monoclinic HfO2 in P21/c, W on Hf's site, charge 0, spin 1, about C1 symmetry
functional: DD-PBE0 on HSE06 geometries
total net spin on hafnium atoms: 0.06 electrons
total net spin on oxygen atoms: 0.43 electrons
total net spin on tungsten atoms: 1.51 electrons